Formula; System; Theory; Remark; Result
m-HfO2; zirconium-oxygen pair (Zr_Hf–O_i), charge +2, atom: O with 2 O at 1.47 to 1.50 Å and 2 Hf at 2.27 to 2.61 Å, part of the defect; r2SCAN ΔSCF; such values missed their lab check; initial-state contribution to the O 1s core-level shift relative to the average over O sites in the perfect crystal 6.13 eV
hydroxylated hexagonal La2O3(0001) (10.0 OH/nm²); "surface O atom (bonded to 2 La, and to Zr of the adsorbate; level with the adsorbate-free surface's top heavy atom) beside the adsorbed product of the step O-H* + ZrCp(NMe2)3 → O-Zr(C5H5)(NMe2)2* + HNMe2, coverage 0.83 per nm²"; r2SCAN ΔSCF on r2SCAN+rVV10 geometries; "its lab check passed, but had no case like this; one of several forms of this termination; the surface is metastable, as it has a lower form; the substrate's O line converged slowly; the product may have lower forms"; O 1s XPS shift due to initial-state effects, measured from the substrate's own peak 0.46 eV